Within PBEsol on r2SCAN geometries, Ta in solid solution in orthorhombic TiSi2 (titanium silicide) (Fddd) (chemical potentials bounded by the elemental phases or spontaneous vacancy formation, competing compounds not considered) (remark: not checked against measurements; a lower, disordered structure isn't counted; this route is in doubt) is found to have an equilibrium activation energy of diffusion as an interstitial, from its most stable site (Ti-rich) of 4.38 eV and an equilibrium activation energy of diffusion as an interstitial, from its most stable site (Si-rich) of 6.39 eV.
Fe in solid solution in orthorhombic NiSi (nickel silicide) (Pnma) (chemical potentials bounded by the elemental phases or spontaneous vacancy formation, competing compounds not considered) was studied in r2SCAN meta-GGA (remark: not checked against measurements), where its equilibrium activation energy of diffusion as an interstitial, from its most stable site (Ni-rich) equals 3.09 eV and its equilibrium activation energy of diffusion as an interstitial, from its most stable site (Si-rich) equals 4.04 eV.
Mn in solid solution in cubic TiN (titanium nitride) (Fm-3m) (chemical potentials bounded by the elemental phases or spontaneous vacancy formation, competing compounds not considered) was studied in PBEsol on r2SCAN geometries (remark: not checked against measurements), where its equilibrium activation energy of diffusion as an interstitial, from its most stable site (Ti-rich) equals 4.86 eV and its equilibrium activation energy of diffusion as an interstitial, from its most stable site (N-rich) equals 7.40 eV.
Na in solid solution in cubic HfN (hafnium nitride) (Fm-3m) (chemical potentials bounded by the elemental phases or spontaneous vacancy formation, competing compounds not considered) was studied in RPBE on r2SCAN geometries (remark: not checked against measurements), where its equilibrium activation energy of diffusion as an interstitial, from its most stable site (Hf-rich) equals 9.99 eV and its equilibrium activation energy of diffusion as an interstitial, from its most stable site (N-rich) equals 10.76 eV.